DFT results

At the PBEsol (partly with r2SCAN force constants) + T-matrix level, Al-site Ag in wurtzite aluminum nitride (net charge: +1, number of unpaired electrons: 3) (remark: not checked against measurements; the defect's scattering is probably a little low; a charged defect's resonance can depend on the cell's size; leaves out scattering by the defect's spin or reorientation; from a small supercell, whose images affect the defect strongly) shows a lowest resonant phonon-scattering frequency (sharp or broad, from the scattering phase shifts) of 3.1 THz.

According to HSE06 (partly with r2SCAN force constants) + T-matrix, Sn-site Hf in rutile tin dioxide [P4₂/mnm] (uncharged) (remark: not checked against measurements) has a lowest resonant phonon-scattering frequency (sharp or broad, from the scattering phase shifts) of 2.7 THz.